Calculated properties

- RhPdZn2 (space group P4/mmm): DFT (r2SCAN) colour CIELAB (L*) 80, colour CIELAB (a*) -1, colour CIELAB (b*) 7, colour CIELAB (C*) 7
- RhCu (space group R-3m): DFT (r2SCAN) colour CIELAB (L*) 85, colour CIELAB (a*) 4, colour CIELAB (b*) 2, colour CIELAB (C*) 5